Computed values

rev-vdW-DF2 predicts that Hf(NH2)I3(a) → Hf(NH)I3(a) + H(a) on HfN(100)-Hf/N has a N-H separation at the saddle point for the dissociating bond of 1.49 angstrom, an absolute value of the transition-state imaginary frequency, frozen slab of 1369 cm-1, a net Bader charge on the adsorbate in the activated complex of -1.12 e and a zero-point energy correction to the forward activation energy of -0.19 eV.